At the RPBE on rescaled PBEsol geometries level, the silver impurity atom on the (100) facet of cubic Cu (Fm-3m, cubic) (non-reconstructed (9 -1 1) slab, steps ∥ [011], 11.4 Å terraces, 7.6 Å of step per Ag atom) (remark: not checked against measurements; the binding is too near zero to tell its sign) shows a step binding energy (most stable step site vs. most stable terrace site, positive if the step is favored) of 0.05 eV, a step energy change Δβ per unit length (Ag moved from terrace to step) of -7 meV/Å, a log₁₀(θ_step/θ_terrace) for the most favorable step and terrace sites in the dilute Boltzmann limit at 25 °C of 0.9, a log₁₀(θ_step/θ_terrace) for the most favorable step and terrace sites in the dilute Boltzmann limit at 200 °C of 0.6 and a log₁₀(θ_step/θ_terrace) for the most favorable step and terrace sites in the dilute Boltzmann limit at 400 °C of 0.4.